First-principles data

According to PBE0-D3(BJ), gaseous GaCl3(CO) has a R(Ga-Cl), central atom-ligand of 2.125 Å, a R(Ga-C), central atom-ligand of 2.312 Å, an IAO atomic charge at the Ga centre of 0.73 e and a q(Ga) of the central atom from Bader analysis of 1.65 e.

At the ωB97X-D3(BJ) level, gaseous GaCl2I⁻ (doublet, anion of: dichloroiodogallium) shows a distance from the gallium centre to a ligand chlorine atom of 2.248 Å, a d(Ga–I) of 2.604 Å, a bond angle ∠(Cl–Ga–Cl) of 107 deg and a ∠Cl–Ga–I of 108 deg.

According to PBE0-D3(BJ), gaseous GaCl2(SH) has a R(Ga-Cl), central atom-ligand of 2.117 Å, a R(Ga-S), central atom-ligand of 2.164 Å, an IAO atomic charge at the Ga centre of 0.74 e and a q(Ga) of the central atom from Bader analysis of 1.50 e.

At the ωB97X-D3(BJ) level, gaseous GaCl2(OtBu)⁻ (doublet, anion of: (tert-butoxo)dichlorogallium) shows a distance from the gallium centre to a ligand chlorine atom of 2.273 Å, a d(Ga–O) of 1.845 Å, a bond angle ∠(Cl–Ga–Cl) of 106 deg, a narrowest Cl–Ga–O angle of 109 deg and a largest ∠Cl–Ga–O of 111 deg.

At the ωB97X-D3(BJ) level, gaseous GaCl3(py) (name: trichloro(pyridine)gallium) shows a distance from the gallium centre to a ligand chlorine atom of 2.154 Å, a d(Ga–N) of 2.036 Å, a min ∠Cl-Ga-Cl of 114 deg, a widest angle at gallium between two Ga–Cl bonds of 116 deg, a narrowest Cl–Ga–N angle of 102 deg and a largest ∠Cl–Ga–N of 103 deg.

At the ωB97X-D3(BJ) level, gaseous GaClI2⁺ (doublet, cation of: chlorodiiodogallium) shows a d(Ga–Cl) of 2.056 Å, a distance from the gallium centre to a ligand iodine atom of 2.472 Å, a ∠Cl–Ga–I of 138 deg and a bond angle ∠(I–Ga–I) of 83 deg.

According to ωB97X-D3(BJ), gaseous GaCl(NH3) (name: amminechlorogallium) has a d(Ga–Cl) of 2.273 Å, a d(Ga–N) of 2.503 Å and a ∠Cl–Ga–N of 81 deg.

According to PBE0-D3(BJ), gaseous GaCl2(NC4H8) (NC4H8: pyrrolidino) has a R(Ga-Cl), central atom-ligand of 2.118 Å, a R(Ga-N), central atom-ligand of 1.780 Å, an IAO atomic charge at the Ga centre of 0.86 e and a q(Ga) of the central atom from Bader analysis of 1.62 e.

At the ωB97X-D3(BJ) level, gaseous GaCl2(OMe)⁻ (doublet, anion of: dichloro(methoxo)gallium) shows a distance from the gallium centre to a ligand chlorine atom of 2.274 Å, a d(Ga–O) of 1.848 Å, a bond angle ∠(Cl–Ga–Cl) of 106 deg and a ∠Cl–Ga–O of 107 deg.

At the ωB97X-D3(BJ) level, gaseous GaCl(NEt2)⁺ (singlet, cation of: chloro(diethylamido)gallium) (remark: the ion is at best metastable) shows a d(Ga–Cl) of 2.038 Å, a d(Ga–N) of 1.753 Å and a ∠Cl–Ga–N of 180 deg.

According to ωB97X-D3(BJ), gaseous GaCl2(SMe)⁺ (doublet, cation of: dichloro(methanethiolato)gallium) has a distance from the gallium centre to a ligand chlorine atom of 2.066 Å, a d(Ga–S) of 2.354 Å, a bond angle ∠(Cl–Ga–Cl) of 138 deg and a ∠Cl–Ga–S of 111 deg.

At the ωB97X-D3(BJ) level, gaseous GaCl(AsH3)⁺ (doublet, cation of: (arsine)chlorogallium) shows a d(Ga–Cl) of 2.106 Å, a d(Ga–As) of 2.558 Å and a ∠As–Ga–Cl of 106 deg.

At the ωB97X-D3(BJ) level, gaseous GaCl(NH2) (name: amidochlorogallium) shows a d(Ga–Cl) of 2.166 Å, a d(Ga–N) of 1.826 Å and a ∠Cl–Ga–N of 115 deg.

According to ωB97X-D3(BJ), gaseous GaCl (name: gallium monochloride) has a d(Ga–Cl) of 2.207 Å.

At the ωB97X-D3(BJ) level, gaseous GaCl3(PH3) (name: trichloro(phosphine)gallium) shows a distance from the gallium centre to a ligand chlorine atom of 2.149 Å, a d(Ga–P) of 2.454 Å, a bond angle ∠(Cl–Ga–Cl) of 117 deg and a ∠Cl–Ga–P of 100 deg.

At the PBE0-D3(BJ) level, gaseous [GaCl2(NH2)]2 shows a R(Ga-Cl), central atom-ligand of 2.136 Å, a R(Ga-N), central atom-ligand of 1.980 Å, an IAO atomic charge at the Ga centre of 0.88 e, a q(Ga) of the central atom from Bader analysis of 1.69 e and a central atom–central atom distance of 2.863 Å.

At the ωB97X-D3(BJ) level, the homogeneous gas reaction in which Ga(C2H5)3 and AlCl3 swap ligands to yield Ga(C2H5)2Cl and Al(C2H5)Cl2 shows a distance between the newly bonded Ga and Cl atoms in the first product of 2.17 Å, a Mayer bond order between the newly bonded Ga and Cl atoms in the first product of 1.03, a Hirshfeld partial charge on the Ga atom of the first product of 0.51 e, a r_Al–C (new bond in product 2) of 1.93 Å, an Al-C Mayer BO (bond formed, product 2) of 1.09 and a net charge on Al in the second product from Hirshfeld population analysis of 0.55 e.

At the ωB97X-D3(BJ) level, gaseous GaCl2(NMe2)⁺ (doublet, cation of: dichloro(dimethylamido)gallium) shows a distance from the gallium centre to a ligand chlorine atom of 2.073 Å, a d(Ga–N) of 1.965 Å, a bond angle ∠(Cl–Ga–Cl) of 136 deg and a ∠Cl–Ga–N of 112 deg.